Computed values

- C₃NH₅Br, atomically thin sheet: DFT-HSE06 theoretical largest eigenvalue gap in the neighborhood of the Fermi level 5.057 eV, theoretical highest occupied to lowest unoccupied eigenvalue gap 5.057 eV